Computed values

Compound	Symmetry	Theory	Volume per atom [Å³ per atom]
CdCu3O4	No. 6	GGA-PBEsol	11.8